Compound  Symmetry  System  Functional  Remark  Result  measured
Cu2Ba2PSbF2  P4mm  -  vdW-DF-cx  -  electronic density of states near the Fermi level (within about 0.2 eV) 0.356 states/eV per atom  -
Pt2Pd5  C2/m  +1% biaxial strain in the (001) plane  WC  -  electronic density of states near the Fermi level (within about 0.2 eV) 2.032 states/eV per atom  -
Ba2Zn7Cd  P-4m2  +2% uniaxial strain along [110], other dimensions held  PBEsol  -  electronic density of states near the Fermi level (within about 0.2 eV) 0.722 states/eV per atom; strain-induced change in total energy 1.511 meV per atom; uniaxial tensile stress (negative in compression) 1.034 GPa  -
L21 SnCo2Mn  -  -  HSEsol  -  electronic density of states near the Fermi level (within about 0.2 eV) 0.541 states/eV per atom; spin polarization near the Fermi level -46.71 %; largest on-site spin moment 3.776 μ_B  ordered moment 4 μB (L2_1, for Mn)
Pt3Ta  Pm-3m  -  WC  -  electronic density of states near the Fermi level (within about 0.2 eV) 1.283 states/eV per atom; ⟨vF⟩ 2.544 10⁵ m/s  -
Mn4C3O  R-3m  -  r²SCAN  -  electronic density of states near the Fermi level (within about 0.2 eV) 0.359 states/eV per atom; spin polarization near the Fermi level 3.10 %; largest on-site spin moment 3.204 μ_B  -
Al2Cu3RhHf2  P3m1  -  optB88-vdW  -  electronic density of states near the Fermi level (within about 0.2 eV) 0.516 states/eV per atom  -
Ir7Pd2  P-62m  -  LDA  -  electronic density of states near the Fermi level (within about 0.2 eV) 1.309 states/eV per atom  -
In3AlP4  R-3m  -  r²SCAN  doubtful  electronic density of states near the Fermi level (within about 0.2 eV) 0.441 states/eV per atom  -
GaNi7  I4/mmm  lattice fixed to that of Fe7Ga  r²SCAN  -  electronic density of states near the Fermi level (within about 0.2 eV) 1.031 states/eV per atom; spin polarization near the Fermi level -59.26 %; largest on-site spin moment 0.753 μ_B  -
AuPd6Fe  P4/mmm  -  PBEsol  -  electronic density of states near the Fermi level (within about 0.2 eV) 0.975 states/eV per atom; spin polarization near the Fermi level -26.15 %; largest on-site spin moment 3.321 μ_B  -
Mn4FePd3  Pmmm  -  PBEsol  -  electronic density of states near the Fermi level (within about 0.2 eV) 0.693 states/eV per atom; spin polarization near the Fermi level 34.01 %; largest on-site spin moment 3.818 μ_B  -
NbW2S5Te  P3m1  -  GFN1-xTB (tight binding)  -  electronic density of states near the Fermi level (within about 0.2 eV) 0.528 states/eV per atom; G_VRH 28.60 GPa; Hill Young's modulus EH 75.14 GPa; stiffness matrix element C11 170.2 GPa; stiffness matrix element C12 33.03 GPa; stiffness matrix element C13 21.21 GPa  -
CuHf3  P4/mmm  -  AM05  -  electronic density of states near the Fermi level (within about 0.2 eV) 0.831 states/eV per atom; ⟨vF⟩ 2.917 10⁵ m/s  -
MgInSb  R3m  -  SOGGA  -  electronic density of states near the Fermi level (within about 0.2 eV) 0.344 states/eV per atom  -
Co3CuAl4  P3m1  on the lattice of Co3CuIn4  HISS  doubtful: a control may not isolate what it is meant to, or may not be quite as described  electronic density of states near the Fermi level (within about 0.2 eV) 0.367 states/eV per atom; spin polarization near the Fermi level -1.97 %; largest on-site spin moment 2.291 μ_B  -
rutile VO2  P42/mnm  -1.5% uniaxial strain parallel to [110]  r²SCAN  -  electronic density of states near the Fermi level (within about 0.2 eV) 0.459 states/eV per atom; spin polarization near the Fermi level 100 %; largest on-site spin moment 1.131 μ_B; strain-induced change in total energy 3.610 meV per atom; uniaxial tensile stress (negative in compression) -7.549 GPa  -
gamma-MoC  P-6m2  -  PBEsol  -  electronic density of states near the Fermi level (within about 0.2 eV) 0.211 states/eV per atom; ⟨vF⟩ 5.699 10⁵ m/s; G_VRH 254.5 GPa; Hill Young's modulus EH 622.0 GPa; stiffness matrix element C11 650.4 GPa; stiffness matrix element C12 231.1 GPa  -
VNbSi3C5  P3m1  -  r²SCAN  -  electronic density of states near the Fermi level (within about 0.2 eV) 0.325 states/eV per atom  -
SnY2C  P63/mmc  -2.4% uniaxial strain parallel to [11-20]  PBEsol  -  electronic density of states near the Fermi level (within about 0.2 eV) 0.403 states/eV per atom; strain-induced change in total energy 5.835 meV per atom; uniaxial tensile stress (negative in compression) -3.482 GPa  -
Cu3S2Se  R3m  -  HSE06  -  electronic density of states near the Fermi level (within about 0.2 eV) 0.591 states/eV per atom; G_VRH 9.81 GPa; Hill Young's modulus EH 28.23 GPa; stiffness matrix element C11 80.51 GPa; stiffness matrix element C12 70.71 GPa; stiffness matrix element C13 72.58 GPa  -
Sn3Rh7  C2/m  at 9 GPa  PBEsol  -  electronic density of states near the Fermi level (within about 0.2 eV) 0.606 states/eV per atom  -
Sn2NbS5Se  P3m1  -2.25% uniaxial strain parallel to [11-20]  rev-vdW-DF2  -  electronic density of states near the Fermi level (within about 0.2 eV) 0.269 states/eV per atom; strain-induced change in total energy 4.492 meV per atom; uniaxial tensile stress (negative in compression) -2.888 GPa  -
Ni2S3  R-3  lattice fixed to that of Ni2Se3  r²SCAN  -  electronic density of states near the Fermi level (within about 0.2 eV) 0.628 states/eV per atom  -